Computed values

r2SCAN+rVV10 gives LiGdHg6Cd4Te4Se8 (P1, triclinic) an energy of formation of -0.56 eV/atom. r²SCAN gives the (100) facet of Re8OsSiAs20 (C2/m, monoclinic) an adsorption energy of whole H2 in r2SCAN of -0.37 eV. r²SCAN predicts that the (02-21) facet of TlCuZn12S14 (R3, rhombohedral) (remark: may be polar) has a surface energy of 0.61 J/m2. r²SCAN gives TiCoPtGa (F-43m, cubic) a bulk modulus of 190 GPa.